| Crystal | Symmetry | System | Theory | θ<sub>D</sub> from elastic constants [K] |
|---|---|---|---|---|
| Al<sub>3</sub>Ga<sub>3</sub>N<sub>3</sub>P<sub>2</sub>As | P1 | 2:2 superlattice | SevenNet-0 (machine-learned potential) | 368.5 |
| VCrN | P31m | 1 + 1 superlattice | PET-OMat-S (machine-learned potential) | 681.5 |